## cubic gallium(III) arsenide [F4̄3m], Cd_Ga substitutional defect at a 30° Shockley partial with As core, Burgers vector 1/6⟨112⟩, line along ⟨110⟩, glide plane (111), core structure: glide set, with its core atoms paired along the line, one defect per 16.0 Å of line
r²SCAN results
shortest interatomic distance to Cd at the core in charge state -1: 2.60 angstrom
Löwdin atomic charge of Cd at the dislocation core (defect charge state -1): 1.27 e
distance from the dislocation core center to the most stable site, q = -1: 2.3 angstrom
excess Voronoi cell volume in the defect-free core at its preferred segregation site (charge state -1): 8.0 %